First-principles data

WC predicts that trigonal magnesium mercury zinc oxide MgHgZn₂O₄ (112̄0) in P3m1 (film thickness 6.7 Å) has an electron affinity of 4.25 eV. HSE06@PBE predicts that rhombohedral indium gallium oxide InGaO₃ (112̄0) in R3c (film thickness 10.5 Å) has an ionization potential of 8.30 eV. PBEsol predicts that the (110) face of orthorhombic ScVAl₂ intermetallic in Pmmm (film thickness 4.6 Å) has a density of states within about 0.2 eV of the Fermi level of 0.910 states/eV per atom. PBE+D3(BJ) gives a sheet of InSbTe3 in R3m (3 layers) a cleavage energy of 0.49 J/m².